First-principles data

Compound	Space group	System	Method	Result
cubic Al1 Cu2 Sc1	Fm-3m, No. 225	W<sub>Sc</sub>, 1 out of 8	r²SCAN	lattice constant a 6.134 Å; mean distance from the doped site to its 8 nearest neighbours 2.587 Å; change in volume per atom -1.457 %
(110) tetragonal ordered Mg<sub>0.5</sub>Zn<sub>0.5</sub>La surface	P4/mmm, No. 123	5.3 Å thin film	GGA-PBEsol	calculated band gap 0.00 eV
rhombohedral As1 Mg1 Se3	R-3, No. 148	-	SCAN+rVV10	onset of strong absorption (10 per μm) 2.198 eV; reflectance at 589 nm 32.21 %; refractive index at 589 nm 3.608; extinction coefficient at 589 nm 0.231; refractive index at 193 nm 2.508; extinction coefficient at 193 nm 1.649
orthorhombic Ag1 Br3 Cl3 Cs2 Pb1	Fmm2, No. 42	-	r²SCAN	density of states within about 0.4 eV of the Fermi level 0.158 states/eV per atom; highest zone-centre vibration of the computed cell 215.1 cm⁻¹